Simulation summary

Task: estimate the GGA-PBEsol result for neutral antisite Al on the Ni sublattice in CoNiAl₆ in R3m (32-atom supercell, referenced to the pure elements).
Answer: defect formation energy -1.01 eV

Q: What does MACE-MPA-0 (machine-learned potential) give for a neutral Ga-site vacancy (site 1 of 4) in Ga₄AlAsSb₄ in Imm2 (30-atom supercell, referenced to the pure elements)?
A: The defect formation energy is 1.83 eV.